{"formula": "the reaction CCHC(C)O* → CCC(C)O* + H* on Mo(110)", "xc": "harmonic transition-state theory on rev-vdW-DF2", "remark": "this method missed its lab check on barriers", "lg(k_fwd/s⁻¹) at 200 °C": 3.9, "lg(k_fwd/s⁻¹) at 300 °C": 5.5, "lg(k_fwd/s⁻¹) at 400 °C": 6.6, "base-10 logarithm of the per-site reverse rate constant in s⁻¹ at 300 °C and unit coverages": 4.9}
{"formula": "hydroxylated monoclinic HfO2(-111) surface (2.3 terminal OH/nm², 2.3 bridging OH/nm²)", "case": "surface Hf atom (bonded to 6 O, and to N of the adsorbate; 1.5 Å below the adsorbate-free surface's top heavy atom) beside intact adsorbed SiMe2(NMe2)2, 0.76 nm⁻² coverage", "xc": "HSE06 ΔSCF on r²SCAN+rVV10 geometries", "remark": "its lab check passed, but had no case like this; less sure for a transition metal in a compound", "Hf 4f7/2 CLS relative to the substrate component [eV]": 0.27}
{"formula": "an O vacancy near the interface of amorphous Al2O3 on amorphous InGa3Zn2O8", "case": "1.7 Å into the amorphous InGa3Zn2O8 from interface 2, total charge 0, reaction: the O vacancy + H2 → 2 H on its cations", "xc": "RPBE", "remark": "one path at one site in one model; not checked against measurements", "reaction energy [eV]": 0.07}
{"formula": "alpha-quartz silica", "sg": "P3_221, No. 154", "case": "oxygen-site vacancy adjacent to phosphorus on the silicon site, defect charge +1, C1 point symmetry", "xc": "HSE06 at r²SCAN's lattice", "mean separation of the defect's phosphorus atom from 3 neighbouring oxygen atoms [angstrom]": 1.551}
{"formula": "anatase (titanium dioxide)", "case": "oxygen-site vacancy adjacent to aluminum on the titanium site, lowest formation energy configuration for each q", "xc": "HSE06 hybrid DFT", "remark": "an unsure charge correction; the supercell may bias an open shell's anisotropy; not checked against measurements", "ε(+2/+1) − E_VBM at ΔV/V = +1.5% (hydrostatic) [eV]": 0.661, "(+2/+1) charge transition level above the VBM at +2% biaxial strain in the (001) plane [eV]": 0.643, "Fermi level above E_V at which the stable charge state changes between +2 and +1, for the lowest-energy defect orientation at +1% strain under uniaxial stress along [100] [eV]": 0.612}
{"formula": "amorphous Al2O3 with 7.2 OH per nm²", "case": "reaction O-[C4H12NSi]* + MoCp2H2 → O-MoH(C5H5)2* + [C4H12NSi]H (MoCp2H2 = bis(cyclopentadienyl)dihydridomolybdenum) at a full inhibitor layer of bis(dimethylamino)dimethylsilane (bound by SiMe2(NMe2)2 + H* → SiC4H12N* + C2H7N; 1.8 per nm²), less one molecule per cell,, 1.11 nm² cell", "xc": "rev-vdW-DF2//r²SCAN+rVV10", "remark": "not checked against measurements; one patch of a glass that a learned potential made; the slab has a lower form", "ΔE, separated reactants → adsorbed products [eV]": 1.53, "net reaction energy with reactants and products at infinite separation [eV]": 1.70}
{"formula": "gas-phase dissociative ionization e⁻ + InMe2(OAc) → InMe2 + OAc⁺ (rearranged) + 2 e⁻", "xc": "B2GP-PLYP-D3(BJ)//ωB97X-D3(BJ)", "remark": "not checked against measurements", "thermodynamic threshold (T = 0 K) [eV]": 12.19}
{"formula": "CNC(CH3)NC* + O* → CNC(CH2)NC* + OH* on Ru(0001)", "xc": "harmonic transition-state theory on r²SCAN+rVV10//rev-vdW-DF2", "remark": "the same calculation in rev-vdW-DF2 missed its lab check on barriers", "log10 of the site-normalized forward rate constant in s⁻¹ at unit coverages, 200 °C": -2.0, "log10 of the site-normalized forward rate constant in s⁻¹ at unit coverages, 300 °C": 0.4, "log10 of the site-normalized forward rate constant in s⁻¹ at unit coverages, 400 °C": 2.0, "base-10 logarithm of the per-site reverse rate constant in s⁻¹ at 300 °C and unit coverages": 7.1}
{"formula": "a free-standing (0001) film of 5 cation layers cut from layered hexagonal (P63/mmc) GaN", "case": "indexed on a 3.3 × 3.3 × 4.7 Å cell, bare", "xc": "r²SCAN+rVV10", "remark": "not checked against measurements; rough", "triplet–singlet energy difference (positive when the singlet is lower) [eV]": 4.0}
{"formula": "gaseous GaClBr", "case": "name: bromochlorogallium", "xc": "PBE0-D3(BJ)//ωB97X-D3(BJ)", "remark": "not checked against measurements", "ionization energy without geometry relaxation [eV]": 9.10, "ionization energy (adiabatic) [eV]": 8.01, "EA (vertical) [eV]": 2.36, "adiabatic EA [eV]": 3.01, "vertical electron detachment energy of the anion [eV]": 3.53}
{"formula": "a-InGaZnO4 cooled at a rate of 3 × 10¹² K/s", "case": "Zn atom (bonded to 5 O; to 4 O without the defect; 2.82 Å from the defect) at interstitial H (charge +1; as a hydroxyl; nearest metals Ga at 2.5 Å, Zn at 2.7 Å, Zn at 2.7 Å, In at 2.8 Å and Zn at 2.8 Å)", "xc": "r2SCAN meta-GGA", "remark": "not checked against measurements; a learned potential made the glass; without the cell's charged background, about 0.2 eV higher per unit of positive charge; with the core hole its sign may differ", "Zn 1s XPS binding energy shift (initial-state approximation) referenced to the mean of all Zn sites in the defect-free film [eV]": 0.00, "initial-state contribution to the Zn 1s binding energy shift, referenced to the same atom with no defect present [eV]": 0.00}
{"formula": "reaction [Si(C3H3O4)(OH)3] + C3H4O4 ⇌ [Si(C3H2O4)(C3H3O4)(OH)(H2O)2] in aqueous solution", "case": "ligand, in any protonation state: malonate", "xc": "DLPNO-CCSD(T)/CBS//B3LYP-D4 plus ωB97M-V/SMD solvation with no outer waters", "remark": "not checked against measurements, and ωB97M-V/SMD's mean absolute error on binding constants is 8.1 log units", "log_10 K (25 °C)": -11.9}
{"formula": "zinc blende GeSi", "sg": "F-43m, No. 216", "case": "indium on the silicon site, ordered structure, -1 charge state, defect concentration 1×10²⁰ cm⁻³, electron-phonon scattering neglected", "xc": "PBEsol (partly with r²SCAN force constants) + T-matrix and Boltzmann transport", "remark": "the same calculation in r2SCAN missed its lab check on dopants that give free carriers; the real, disordered material conducts heat much less well", "LTC at room temperature with a 20 nm boundary MFP [W/(m K)]": 7.47, "LTC at room temperature with a 100 nm boundary MFP [W/(m K)]": 15.0, "LTC at room temperature with a 1000 nm boundary MFP [W/(m K)]": 25.4}
{"formula": "hcp Cd", "sg": "P63/mmc", "case": "r2SCAN structure", "xc": "r2SCAN meta-GGA", "Fermi velocity averaged over the Fermi surface [×10⁵ m/s]": 16.0}
{"formula": "Bi3 In5", "sg": "I4/mcm, No. 140", "case": "at the r2SCAN equilibrium geometry", "xc": "PBEsol + Boltzmann transport with a constant mean free path", "remark": "the same calculation in r2SCAN missed its lab check; without dispersion, so weakly bound layers or chains may lie too far apart; may not be converged", "effective carrier density derived from the magnitude of the averaged Hall coefficient at 295 K [×10²² cm⁻³]": 2.87, "Hall-effect mobility at 295 K per nm of carrier mean free path [cm2/V·s]": 1.22}
{"formula": "silicon-I", "case": "interstitial oxygen adjacent to a substitutional platinum impurity, charge +1, Cs symmetry, local vibrational mode: the highest of 2, an asymmetric Si-O-Si stretch", "xc": "r2SCAN meta-GGA", "vibrational frequency in the harmonic approximation [cm^-1]": 1122, "vibrational wavenumber in the harmonic approximation using a cell with 64 sites and a single k point [cm^-1]": 1124, "harmonic vibrational frequency with ¹⁸O substituted for ¹⁶O at the defect O atom [cm^-1]": 1070}
{"formula": "wurtzite aluminum nitride", "case": "interstitial argon", "xc": "DD-RSH-CAM", "remark": "the carriers may be the host's own; a lower state may be missing; not converged with the cell's size; this method missed its lab check on levels", "zero-phonon transition energy for electron capture by the q = +1 defect [eV]": 4.10, "lattice relaxation energy for electron capture by the +1 charge state [eV]": 1.28, "mean energy of the phonons coupled to electron capture by a center of charge +1 [meV]": 86, "Huang–Rhys factor (lower bound) for electron capture in the +1 charge state": 14.9, "classical ΔE_b for nonradiative electron capture at charge +1 [eV]": 1.54, "luminescence band maximum for radiative capture of an electron by the defect with charge +1 [eV]": 2.81}
{"formula": "dissociative electron attachment to gas-phase NbO(NH2) yielding Nb(NH2)⁻ + O", "xc": "r²SCAN-D4//ωB97X-D3(BJ)", "remark": "not checked against measurements", "thermodynamic threshold (T = 0 K) [eV]": 6.96}
{"formula": "one In atom on free-standing pristine monolayer 1H-TaS2", "xc": "RPBE on rev-vdW-DF2 geometries", "remark": "the same calculation in r2SCAN+rVV10 missed its lab check", "maximum binding energy over all sites, relative to the free atom (positive = bound) [eV]": 2.58, "transition-state energy for penetration relative to the free atom [eV]": 2.97}
{"formula": "amorphous In-Ga oxide (In:Ga = 1:2)", "case": "In atom (with a share of the trapped electrons; neighbours O at 2.08, 2.13 and 2.26 Å; nearest metal Ga at 2.59 Å; 3.59 Å from the defect) at interstitial H (charge -1; as a hydroxyl; nearest metals In at 2.6 Å, In at 2.7 Å, Ga at 2.9 Å, Ga at 3.0 Å and Ga at 3.2 Å)", "xc": "HSE06 on r²SCAN geometries", "remark": "such values missed their lab check, which had only other elements; a learned potential made the glass; metals trap two of the electrons, and in HSE06 such forms are almost never as stable as charge +1; includes a lasting rearrangement of the glass", "quadrupole coupling constant C_Q of ¹¹⁵In [MHz]": -453, "EFG asymmetry parameter η": 0.37}
{"formula": "originally adsorbate-free Ge(100) with buckled dimer rows in p(2×2) order, with 6.3 O nm⁻² added by adsorption", "case": "1.28 nm² surface cell", "xc": "HSE06//r²SCAN+rVV10", "remark": "a rebuilt layer, which a real surface needn't reach; r2SCAN+rVV10 missed its lab check on level shifts", "vacuum-referenced valence-band maximum (VBM) of the slab [eV]": -5.65, "lowest empty electronic level of the slab, measured from vacuum [eV]": -4.97}
{"formula": "Si(001)–SiO2 interface subjected to a biaxial compression of 1.5%", "case": "Si atom (bonded to 4 Si at 2.33 to 2.34 Å; 2.6 Å from the defect's centre; 8.9 Å into the Si from the interface) at interstitial H (charge -1; 9.0 Å into the Si from the interface) in a stack", "xc": "HSE06 ΔSCF", "remark": "atoms' shifts narrowly missed their lab check; one small model of the interface; the frozen core made Si's shifts 12% too large in test molecules", "Si 2p binding energy shift with respect to the average in the interior of defect-free silicon [eV]": -0.58}
{"formula": "the gas-phase dissociative ionization e⁻ + AlEtCl2 → AlCl2⁺ + C2H5 + 2 e⁻", "xc": "CCSD(T)//ωB97X-D3(BJ)", "remark": "not checked against measurements", "thermodynamic threshold (T = 0 K) [eV]": 11.18}
{"formula": "Pt(111) with 0.9×10¹⁴ Br/cm² on its terrace", "case": "etch step *PtBr + *Br → PtBr2(g) (the Pt is an adatom, and takes Br from the terrace), 1.07 nm² surface cell", "xc": "RPBE//r²SCAN+rVV10", "remark": "not checked against measurements; its electronic state is in doubt", "reaction energy to the adsorbed products, before desorption [eV]": -0.29}